Simulation summary

| formula | space group | case | method | remark | result |
|---|---|---|---|---|---|
| wurtzite zinc(II) oxide | - | copper replacing zinc, charge 0, spin 1/2, about Cs symmetry, nucleus: Zn with 4 O at 1.97 to 1.98 Å, 3.22 Å from the atom with the most spin, mean of 2 alike | DD-PBE0 on HSE06 geometries | its structure isn't quite that of the measured centre; the isotropic part lacks core polarization | isotropic ⁶⁷Zn hyperfine coupling a 0.68 MHz; axial ⁶⁷Zn hyperfine coupling b (A∥ = a + 2b) 0.36 MHz |
| atomic Ti on single-layer graphene (isolated adatom) | - | without surface reaction | rev-vdW-DF2 | the same calculation in r2SCAN+rVV10 missed its lab check | binding energy against the free atom (positive if bound) 1.78 eV |
| alpha-aluminium oxide | R-3c | interstitial nitrogen atom, under the most favourable growth conditions for the dopant, Δμ_N = -1.03 eV relative to the elemental phase | r2SCAN with HSE06 band edges | a lower state may be missing; the guest may have taken a host atom's site; not checked against measurements | formation energy with Fermi level at valence band top (charge -3) 22.53 eV |
| reaction YCl3(C2H4)(g) + e⁻ → YCl3⁻(g) + C2H4(g) | - | - | PBE0-D3(BJ)//ωB97X-D3(BJ) | not checked against measurements | thermochemical threshold energy at 0 K -0.74 eV |